DFT results

| Formula | System | Theory | Remark | Standard deviation of the whole ESR pattern from In, Ga and H hyperfine splittings [mT] | Standard deviation of the whole ESR pattern from In, Ga and H hyperfine splittings (without the nucleus that adds most) [mT] | Participation ratio of the spin (as a share of a cell of about 170 atoms) |
|---|---|---|---|---|---|---|
| low-density non-crystalline InGaZnO<sub>4</sub> (mass density 5.53 g/cm³) | O vacancy (charge +1; the missing O was bonded to 2 In and 1 Zn; nearest metals In at 2.1 Å, In at 2.1 Å, Zn at 2.7 Å, Zn at 3.6 Å and Zn at 3.7 Å) | HSE06 on r2SCAN geometries | not checked against measurements; a learned potential made the glass; it may ionize in a larger cell; this form is never the stable one in HSE06 | 320.5 | 166.8 | 0.052 |